Simulation summary

Si, substitutional indium next to substitutional platinum (In_Si–Pt_Si), charge 0, spin 1/2, about Cs symmetry, nucleus: Si with 4 Si at 2.36 Å, 7.85 Å from the atom with the most spin, mean of 2 alike | hybrid DFT (HSE06) | atomic spin population (Voronoi partitioning): 0.017 electrons | N_s↑ − N_s↓ in the atom's PAW sphere: 0.001 electrons | p-orbital spin population in the atom's PAW sphere: 0.006 electrons | N_d↑ − N_d↓ in the atom's PAW sphere: 0.001 electrons
Ge, germanium vacancy next to interstitial lithium (V_Ge–Li_i), net spin moment: 1 μB for charge -2, 0 μB for charge -3 | HISS | mass-weighted structural difference ΔQ = (Σ m_i ΔR_i²)^½ between charge states -2 and -3: 3.39 amu^½ Å | max. atomic displacement, -2/-3: 0.32 Å
clean β-Ga2O3(010) surface, C atom (bonded to 3 H and C; one of 2 alike) of intact adsorbed iPrOH, surface concentration Γ = 0.73 nm⁻² | HSE06 ΔSCF on r²SCAN+rVV10 geometries (remark: its lab check passed, but had no case like this; the surface is metastable, as it has a lower form) | C 1s binding energy (referenced to the vacuum level of the adsorbate-free surface, calibrated to one measured line): 290.77 eV
Ni2Si (space group Pnma, No. 62), vacancy-mediated potassium diffusion, Ni sublattice, paired with V_Ni, lattice parameters b < a < c | PBEsol on r²SCAN geometries (remark: the same calculation in r2SCAN missed its lab check; an upper bound) | extrinsic diffusion activation energy (fixed vacancy concentration): 1.07 eV
SiO2 on Si0.75Ge0.25(001) with the in-plane lattice parameter of the Si0.75Ge0.25 fixed to that of Si, Si dangling bond (backed by two Si and one Ge, a centre of the Pb family) near the interface, 0.9 Å into the Si0.75Ge0.25 from interface 1, total charge 0, reaction: Si-H + H2S → Si-SH + H2 | RPBE (remark: one path at one site in one model; the products have a lower arrangement; not checked against measurements) | activation energy of the reverse reaction: 1.01 eV
orthorhombic Hf0.5Zr0.5O2(100) on amorphous SiO2, O atom (bonded to 2 Hf at 2.14 to 2.30 Å and 2 Zr at 2.21 to 2.33 Å; 4.6 Å from the defect's centre; 2.3 Å into the orthorhombic Hf0.5Zr0.5O2 from the interface) at an O vacancy (charge 0; 1.9 Å into the amorphous SiO2 from the interface) in a stack | PBEsol ΔSCF on HSE06 geometries (remark: atoms' shifts narrowly missed their lab check; one small model of the interface; the alloy is an ordered stand-in) | O 1s binding energy shift with respect to the same atom without the defect: 0.00 eV | initial-state O 1s binding energy shift relative to the same atom in the defect-free structure: 0.01 eV | final-state component of the O 1s CLS vs. the same atom in the defect-free cell: -0.01 eV
amorphous In-Ga-Zn-O (In:Ga:Zn = 1:4:1), Ga atom (bonded to 4 O; 3.29 Å from the defect) at an O vacancy (charge +2; the missing O was bonded to 3 Ga; nearest metals Ga at 2.4 Å, Ga at 2.7 Å, Ga at 2.9 Å, Ga at 3.3 Å and Ga at 3.5 Å) | DFT (r2SCAN) (remark: not checked against measurements; a learned potential made the glass; without the cell's charged background, about 0.2 eV higher per unit of positive charge; with the core hole its sign may differ) | initial-state gallium 1s core-electron binding energy minus its mean value in the film without defects: -0.10 eV | Ga 1s binding energy shift in the initial-state approximation, relative to the same atom without the defect: 0.02 eV
NiSi (space group Pnma), free-standing 1.28 nm thick (100) film, 20 atomic layers, both faces Si-terminated and cut 0.87 Å above the next Ni layer, with 5.4 N atoms/nm² adsorbed in an ordered layer on the top face, 300 K, current along [001] | DFT (r2SCAN) (remark: not checked against measurements; partly reconstructed from the ideal cut; magnetic here, unlike the bulk, perhaps spuriously; functionals differ widely on its moments) | Sharvin conductance per unit width: 5.00 G₀/nm | conductance per unit cross-section in the ballistic limit: 0.303 ×10¹⁵ S/m² | Sharvin conductance per unit area relative to the bulk value: 0.603 | electrical conductivity normalized to the bulk value for the same constant relaxation time: 0.268 | G↑/(G↑ + G↓) in the ballistic limit (↑ = majority spin): 50 % | ballistic conductance ratio G/G_clean (same crystallographic direction): 0.793